DFT results

crystal & symmetry & case & functional & result & lab value \\
\hline
α-bismuth telluride & - & Ta substituting for Bi, 1 of 14 replaced & r2SCAN+rVV10 & lattice constant a 4.378 Å; lattice constant c 31.32 Å; mean distance from the doped site to its 6 nearest neighbours 2.856 Å; change in volume per atom -1.642 % & - \\
LaTaN$_2$O & Pmc2$_1$ & C substituting for N (6-fold site), 1 of 16 replaced & DFT-r2SCAN & lattice constant a 4.072 Å; lattice constant b 5.712 Å; lattice constant c 5.785 Å; mean distance from the doped site to its 2 nearest neighbours 2.061 Å; change in volume per atom 0.901 % & - \\
Ba3Sn2BiO9 & P-3m1 & - & DFT-r2SCAN & lattice constant a 5.958 Å; lattice constant c 7.307 Å & - \\
HgAl$_2$SeTe$_3$ & P1 & S substituting for Se, 1 of 5 replaced & DFT-HSE06 & lattice constant a 6.113 Å; lattice constant b 6.148 Å; lattice constant c 7.176 Å; mean distance from the doped site to its 3 nearest neighbours 2.425 Å; change in volume per atom -0.468 % & - \\
Ba$_7$In$_3$O$_2$ & P2/m & Y substituting for Ba (site 3 of 4), 1 of 14 replaced & DFT-r2SCAN & lattice constant a 5.335 Å; lattice constant b 5.560 Å; lattice constant c 13.47 Å; mean distance from the doped site to its 2 nearest neighbours 2.254 Å; change in volume per atom -2.639 % & - \\
Cs$_2$TiBr$_5$I & I4mm & - & DFT-r2SCAN & lattice constant a 7.813 Å; lattice constant c 10.89 Å & - \\
beta-diniobium carbide & - & Cr substituting for Nb, 1 of 18 replaced & DFT-r2SCAN & lattice constant a 5.400 Å; lattice constant c 4.921 Å; mean distance from the doped site to its 3 nearest neighbours 2.056 Å; change in volume per atom -1.652 % & - \\
Sc$_6$RuP$_2$ & P31m & Ti substituting for Sc (11-fold site), 1 of 18 replaced & DFT-r2SCAN & lattice constant a 7.191 Å; lattice constant c 3.840 Å; mean distance from the doped site to its 11 nearest neighbours 3.003 Å; change in volume per atom -1.136 % & - \\
Ti$_4$CoRu$_5$Ir$_2$Al$_4$ & I4mm & near configuration & DFT-r2SCAN & lattice constant a 6.033 Å; lattice constant c 24.08 Å; shortest distance between the two Co atoms 2.970 Å & - \\
PdPbF$_6$ & R$\bar{3}$m & Cr substituting for Pd, 1 of 4 replaced & DFT-r2SCAN & lattice constant a 7.258 Å; lattice constant c 6.963 Å; mean distance from the doped site to its 6 nearest neighbours 1.827 Å; change in volume per atom -1.080 % & - \\
In$_2$Al$_3$Sb$_5$ & Cm & Hg substituting for In, 1 of 6 replaced & DFT-r2SCAN & lattice constant a 7.711 Å; lattice constant b 22.38 Å; lattice constant c 4.448 Å; mean distance from the doped site to its 4 nearest neighbours 2.784 Å; change in volume per atom -0.358 % & - \\
Al$_8$P$_3$As$_4$Sb & Pm & - & DFT-r2SCAN & lattice constant a 6.565 Å; lattice constant b 3.995 Å; lattice constant c 13.85 Å & - \\
SnGe$_5$ & P$\bar{4}$m2 & P substituting for Ge (site 3 of 6), 1 of 20 replaced & DFT-r2SCAN & lattice constant a 4.136 Å; lattice constant c 17.35 Å; mean distance from the doped site to its 4 nearest neighbours 2.442 Å; change in volume per atom -0.127 % & - \\
YFeF6 & - & sheet & DFT-HSE06 & lattice constant a 6.545 Å; lattice constant b 8.205 Å; height between the outermost atoms 2.532 Å & - \\
ZrZn$_3$ & P6$_3$/mmc & Nb substituting for Zr, 1 of 6 replaced & DFT-r2SCAN & lattice constant a 5.803 Å; lattice constant c 4.330 Å; mean distance from the doped site to its 12 nearest neighbours 2.805 Å; change in volume per atom -1.390 % & - \\
In$_5$AlP$_2$As$_4$ & P1 & Sn substituting for In (site 1 of 5), 1 of 15 replaced & DFT-r2SCAN & lattice constant a 4.224 Å; lattice constant b 8.473 Å; lattice constant c 9.450 Å; mean distance from the doped site to its 4 nearest neighbours 2.626 Å; change in volume per atom 0.967 % & - \\
InBiO4 & Cmmm & - & DFT-r2SCAN & lattice constant a 6.797 Å; lattice constant b 7.051 Å; lattice constant c 3.348 Å & - \\
NiAl2O4 & I41/amd & Ag substituting for Ni, 1 in 4 & DFT-PBEsol & lattice constant a 5.751 Å; lattice constant c 8.171 Å; mean distance from the doped site to its 4 nearest neighbours 2.106 Å; change in volume per atom 2.887 % & - \\
Ti2Si5C7 & R3m & N substituting for C (site 6 of 7), 3.57% N & DFT-r2SCAN & lattice constant a 3.138 Å; lattice constant c 54.55 Å; mean distance from the doped site to its 4 nearest neighbours 1.944 Å; change in volume per atom -0.309 % & - \\
V$_3$Al & Pm$\bar{3}$n & - & DFT-r2SCAN & lattice constant a 4.783 Å & a = 4.829 Å (A15) \\
FeNbF$_6$ & Fm$\bar{3}$m & vanadium substituting for Nb, 1 of 4 replaced & DFT-r2SCAN & lattice constant a 7.977 Å; mean distance from the doped site to its 6 nearest neighbours 2.037 Å; change in volume per atom -0.638 % & - \\
CdI2-type SiS2 & P-3m1 & Se substituting for Si, 1 in 9 & r2SCAN+D3(BJ) & lattice constant a 3.302 Å; lattice constant c 5.857 Å; mean distance from the doped site to its 6 nearest neighbours 2.447 Å; change in volume per atom 2.166 % & - \\
yttrium iodide & - & isolated sheet & DFT-PBEsol & lattice constant a 4.115 Å; lattice constant b 9.725 Å; height between the outermost atoms 4.691 Å & - \\
Cu4Al & P21/m & - & DFT-r2SCAN & lattice constant a 4.451 Å; lattice constant b 4.183 Å; lattice constant c 6.766 Å; density 7.835 g/cm³; mean distance to the nearest neighbour 2.546 Å; β of the conventional cell 108.9 ° & - \\